Simulation summary

* Ca$_{2}$Cu$_{6}$P$_{5}$ (I4/mmm), r2SCAN structure: DFT (PBEsol) areal ballistic conductance for transport normal to the (001) plane 0.191 ×10¹⁵ S/m², areal ballistic conductance for transport normal to the (100) plane 0.293 ×10¹⁵ S/m², areal ballistic conductance for transport normal to the (110) plane 0.295 ×10¹⁵ S/m², areal ballistic conductance for transport normal to the (101) plane 0.293 ×10¹⁵ S/m², areal ballistic conductance for transport normal to the (111) plane 0.295 ×10¹⁵ S/m²
* CaPtSi (Pnma), r2SCAN structure, axes b < a < c: LAK areal ballistic conductance for transport normal to the (111) plane 0.507 ×10¹⁵ S/m²